With PBE, we obtain for LaSnAlTiO6 [F-43m] (under uniaxial strain of +2% in the [111] direction, other dimensions fixed) a mean electron mass of 1.55 m_e.

With PBE, we obtain for Tl12NFBr8 [P4/m] (+3% [001]/[100] shear strain) a mean electron mass of 0.37 m_e.

With LAK, we obtain for NbPO5 [C2/c] a mean electron mass of 0.94 m_e.

Calculations on Ge4S2SeTe [Pm] with LDA (remark: doubtful) yield a mean electron mass of 0.43 m_e.

Calculations on cubic RbCdF3 [Pm-3m] (+2.25% shear strain between [001] and [110]) with PBE+SOC yield a mean electron mass of 0.43 m_e.

Calculations on Sn2CSiO8 [C2] (ε_biax = +3% in the (100) plane, all other strains zero) with PBEsol+D3(BJ) yield a mean electron mass of 0.75 m_e.

Calculations on W2SSe3 [Pmn2_1] ((001) plane strained biaxially by -1.5%) with LDA (remark: doubtful) yield a mean electron mass of 0.41 m_e.

With r2SCAN, we obtain for the lead hafnium titanium oxide Pb2HfTiO6 [I4mm] ((100) plane strained biaxially by +1%) (remark: doubtful) a mean electron mass of 0.99 m_e.

Calculations on the manganese chromium oxide MnCr2O4 [I4_1md] with PBEsol yield a mean electron mass of 1.13 m_e.

With PBEsol, we obtain for Cs4CaPb3Br12 [Im-3m] a mean electron mass of 0.27 m_e.

With rSCAN, we obtain for the rhenium silver chloride ReAg2Cl6 [R-3] (remark: not the ground state; doubtful) a mean electron mass of 1.35 m_e.

Calculations on LiPSe2 [Cc] ((100) plane strained biaxially by +1.6%) with PBE yield a mean electron mass of 0.44 m_e.

Calculations on MgPbSSe [R3m] with AM05 yield a mean electron mass of 0.28 m_e.

With LDA, we obtain for W3MoS6Se2 [Imm2] ((010) plane strained biaxially by +2%) a mean electron mass of 0.52 m_e.

With optB88-vdW, we obtain for GeSi4C5 [R3m] a mean electron mass of 0.31 m_e.

Calculations on the scandium indium nitride ScInN2 [P4/mmm] (-0.5% strain applied along the [110] axis) with LAK yield a mean electron mass of 0.15 m_e.

Calculations on AlGa3N4 [Pc] with GLLB-SC yield a mean electron mass of 0.22 m_e.

With PBE, we obtain for Y2ScAlN4 [P2/m] (remark: doubtful: the gap is so narrow that the bands may be inverted) a mean electron mass of 0.20 m_e.

Calculations on Cu2InAlS4 [P-3m1] with PBE yield a mean electron mass of 0.35 m_e.

Calculations on Sc3InAl2N6 [Cm] with PBE yield a mean electron mass of 0.49 m_e.

With PBE, we obtain for the cadmium indium aluminum oxide CdInAlO4 [Imma] ((001) plane strained biaxially by +1.2%) a mean electron mass of 0.21 m_e.

With r2SCAN+rVV10, we obtain for WMo3S7Se [P3m1] (+1% biaxial strain in the (0001) plane) a mean electron mass of 0.61 m_e.

Calculations on the tin silicide SnSi11 [Cm] with PBE (remark: doubtful: the gap is so narrow that the bands may be inverted) yield a mean electron mass of 0.28 m_e.

With PBEsol, we obtain for the indium gallium aluminum oxide In3GaAl4O12 [R3] (under 10 GPa pressure) a mean electron mass of 0.32 m_e.